DFT results

C12H10Cl2HgN2O4 (space group P-1), biaxially strained by -4.5% in the (001) plane, cell otherwise fixed; HSE06+D3; average nearest-neighbour interatomic distance 1.258 Å; distance from mercury to the closest atom in its first coordination shell 2.435 Å; longest Hg–neighbour distance in the first coordination sphere 2.832 Å
Co6GaAl5 (space group Cmmm), biaxially strained by +1% in the (001) plane, cell otherwise fixed; r²SCAN; average nearest-neighbour interatomic distance 2.459 Å; distance from cobalt to the closest atom in its first coordination shell 2.454 Å; longest Co–neighbour distance in the first coordination sphere 2.475 Å
CaBi2O6 (space group P-31m), biaxially strained by +1% in the (10-10) plane, cell otherwise fixed; HSE; average nearest-neighbour interatomic distance 2.140 Å; distance from bismuth to the closest atom in its first coordination shell 2.100 Å; longest Bi–neighbour distance in the first coordination sphere 2.108 Å
AlWTiHf2N5 (space group Imm2), lattice parameters set to CrWTiHf2N5 values; GGA-PBEsol; average nearest-neighbour interatomic distance 2.120 Å; mean bond length between the Al site and its 6 nearest neighbours 2.079 Å